First-principles data

Formula; Symmetry; Case; Functional; Remark; Result
L12 FePd₃(111) slab; -; 11.0-Å-thick slab; r2SCAN; doubtful; "electronic DOS in a window of about ±0.2 eV centered on the Fermi energy 0.705 states/eV per atom; spin polarization near EF -48.73 %"
ZrRu; -; (110)-oriented slab, ≈11-Å-thick layer; r2SCAN; -; electronic DOS in a window of about ±0.2 eV centered on the Fermi energy 0.634 states/eV per atom
PdPtGeSi(010) slab; P2₁/m; 7.2-Å-thick slab; RPBE; -; electronic DOS in a window of about ±0.2 eV centered on the Fermi energy 0.361 states/eV per atom
1T-PtSSe; -; nanosheet, 4-layer; LDA (VWN); doubtful; electronic DOS in a window of about ±0.2 eV centered on the Fermi energy 0.176 states/eV per atom
TaWS4; Pmma; sheet, 1 layer; PBE+D3(BJ); -; electronic DOS in a window of about ±0.2 eV centered on the Fermi energy 0.429 states/eV per atom
silver(111) slab; -; 14.4-Å-thick slab; AM05; -; electronic DOS in a window of about ±0.2 eV centered on the Fermi energy 0.315 states/eV per atom
HfZrSe4; R-3m; (11-20) surface, 7.4 Å film; r2SCAN; -; electronic DOS in a window of about ±0.2 eV centered on the Fermi energy 0.249 states/eV per atom
Al₄CdPt(112̄0) slab; R3̄m; 4.3-Å-thick slab; PBEsol; -; electronic DOS in a window of about ±0.2 eV centered on the Fermi energy 0.548 states/eV per atom
NbRu2Al; Fm-3m; -; PBEsol; -; electronic DOS in a window of about ±0.2 eV centered on the Fermi energy 0.086 states/eV per atom
manganese(110) slab; Fm3̄m; 12.4-Å-thick slab; PBE; doubtful; electronic DOS in a window of about ±0.2 eV centered on the Fermi energy 1.512 states/eV per atom
SnCuO₂; P4mm; -; PBE+D3(BJ); -; electronic DOS in a window of about ±0.2 eV centered on the Fermi energy 0.445 states/eV per atom
VScC₂(101̄0) slab; R3̄m; 3.5-Å-thick slab; PBE; -; electronic DOS in a window of about ±0.2 eV centered on the Fermi energy 0.681 states/eV per atom
NbVS₄; Cmmm; -; RPBE; -; electronic DOS in a window of about ±0.2 eV centered on the Fermi energy 0.658 states/eV per atom
RhRu; C2/m; -; rev-vdW-DF2; -; "electronic DOS in a window of about ±0.2 eV centered on the Fermi energy 1.155 states/eV per atom; mean magnitude of the group velocity on the Fermi surface 4.107 10⁵ m/s"
Mo₂TaNb; Fm3̄m; -; PBEsol; -; electronic DOS in a window of about ±0.2 eV centered on the Fermi energy 0.587 states/eV per atom
TiZrSi₂; Pmc2₁; -; PBEsol; -; electronic DOS in a window of about ±0.2 eV centered on the Fermi energy 0.312 states/eV per atom
RuCo3Ni2; Pmmm; (110) surface, 8.1 Å film; PBEsol; -; "electronic DOS in a window of about ±0.2 eV centered on the Fermi energy 1.471 states/eV per atom; spin polarization near EF -25.25 %; highest spin magnetic moment among all atomic sites 1.733 μB"
Ti₂ZrHfSe₈; P2/m; nanosheet, 1L; PBE+D3(BJ); doubtful; electronic DOS in a window of about ±0.2 eV centered on the Fermi energy 0.173 states/eV per atom
Mn3Fe4; R-3m; (0001) surface, 11.2 Å film; optB86b-vdW; doubtful; "electronic DOS in a window of about ±0.2 eV centered on the Fermi energy 1.185 states/eV per atom; spin polarization near EF 23.54 %; highest spin magnetic moment among all atomic sites 2.602 μB"
HfTaC2; R-3m; -; PBEsol; -; "electronic DOS in a window of about ±0.2 eV centered on the Fermi energy 0.277 states/eV per atom; mean magnitude of the group velocity on the Fermi surface 7.454 10⁵ m/s"
Nb₂TaCN₂(010) slab; Immm; 6.6-Å-thick slab; PBE; -; electronic DOS in a window of about ±0.2 eV centered on the Fermi energy 0.606 states/eV per atom
AlCrB₃; Cm; -; PBEsol; doubtful; electronic DOS in a window of about ±0.2 eV centered on the Fermi energy 0.165 states/eV per atom
NbC; -; (001) film, about 9 Å thick, with Cr for the outermost Nb; PBE; -; "electronic DOS in a window of about ±0.2 eV centered on the Fermi energy 0.451 states/eV per atom; spin polarization near EF 36.88 %; highest spin magnetic moment among all atomic sites 2.513 μB"
Ta₂AsP(010) slab; Imm2; 10.2-Å-thick slab; LDA; -; electronic DOS in a window of about ±0.2 eV centered on the Fermi energy 0.498 states/eV per atom
HfVS4; C2/m; -; r2SCAN; -; "electronic DOS in a window of about ±0.2 eV centered on the Fermi energy 0.327 states/eV per atom; spin polarization near EF 88.88 %; highest spin magnetic moment among all atomic sites 1.127 μB"
NiTiSi₄(112̄0) slab; R3̄m; 3.6-Å-thick slab; PBEsol; -; electronic DOS in a window of about ±0.2 eV centered on the Fermi energy 0.491 states/eV per atom
InTe; Fm-3m; (001) surface, 9.4 Å film; revPBE; -; electronic DOS in a window of about ±0.2 eV centered on the Fermi energy 0.457 states/eV per atom
CrRu2Si; Fm-3m; (110) surface, 8.3 Å film; PBEsol; not the ground state; "electronic DOS in a window of about ±0.2 eV centered on the Fermi energy 0.950 states/eV per atom; spin polarization near EF 52.65 %; highest spin magnetic moment among all atomic sites 2.054 μB"
C54 titanium disilicide(100) slab; Fddd; 3.6-Å-thick slab; r2SCAN; -; electronic DOS in a window of about ±0.2 eV centered on the Fermi energy 0.561 states/eV per atom
Sc₂CO(101̄0) slab; R3̄m; 4.6-Å-thick slab; r2SCAN; -; electronic DOS in a window of about ±0.2 eV centered on the Fermi energy 0.334 states/eV per atom
Heusler MnNi2Sb; Fm-3m; -; PBEsol; -; "electronic DOS in a window of about ±0.2 eV centered on the Fermi energy 0.541 states/eV per atom; mean magnitude of the group velocity on the Fermi surface 4.616 10⁵ m/s; spin polarization near EF -8.26 %; highest spin magnetic moment among all atomic sites 3.373 μB"
L12 Pt3Zn; Pm-3m; (111) surface, 6.7 Å film; PW91; -; electronic DOS in a window of about ±0.2 eV centered on the Fermi energy 0.969 states/eV per atom